LaOs(10-10) surface (#194)
functional: DFT-r2SCAN
remark: on (10−10), C next to La, H to La and Os
barrier to splitting gaseous CH4 in r2SCAN: 0.73 eV
transition-state energy for splitting CH4 in r2SCAN: 0.73 eV

Na2LaO(PO4) (Pna21)
functional: DFT-PBEsol
energy of formation: -2.60 eV per atom